Computed values

Compound & Space group & System & Method & Remark & Cell volume per atom [A^3/atom] \\
\hline
Ba2OsBiO6 & R-3 & at 3 GPa & mBEEF & not the ground state & 15.1 \\